{"formula": "KLaTi2O6", "sg": "Fm-3m, #225", "xc": "HSE06", "remark": "doubtful: it includes the strain energy of another functional's geometry", "relative energy E_rel (reference: Amm2 ordering) [meV per atom]": 59.05}